r2SCAN predicts that a vacancy of O next to interstitial H in bixbyite In2O3 (Ia-3) (charge +1, C1 symmetry, local vibrational mode: the highest of 3) (remark: the H fills the vacancy) has an ω_harm of 1064 1/cm and a harmonic wavenumber with deuterium substituted for the hydrogen atom of the defect of 771 1/cm.

r2SCAN+rVV10 gives the band of the O-H stretch of hydrogen-bonded OH bonded to Si (one mode per cell) at the reacting site after the step O-H* + SiPh(OMe)3 → O-SiPh(OMe)2* + MeOH on amorphous SiO₂ surface with 4.1 OH groups per nm² (1.5 nm² cell) (remark: such values missed their lab check in r2SCAN+rVV10; one small patch, and a learned potential made the glass; the product may have lower forms) a harmonic vibrational wavenumber ν̃ of 3474 1/cm and a vibrational wavenumber in the harmonic approximation with hydrogen exchanged for deuterium of 2534 1/cm.